DFT results

formula & symmetry & theory & formation energy from the elements [eV atom⁻¹] \\
\hline
PrPtIn & Pnma & DFT-PBE & -0.91 \\
NbVF₆ & P-1 & r²SCAN+U+rVV10 & -3.16 \\
Li2ScVSn2 & P-3m1 & DFT-r2SCAN & -0.42 \\
VB₄ & Immm & DFT-PBE & -0.30 \\